Simulation summary

[DFT (PBEsol)] tantalum pentoxide in Pmmn, substitutional aluminum on the tantalum site (AlTa), 6.25% Al-doped (remark: doubtful: the moment doesn't fit the electron count, so bands are partly filled on this k-mesh): net spin magnetization integrated over the cell = 1.703 Bohr magnetons, maximum site-projected spin moment = 0.776 Bohr magnetons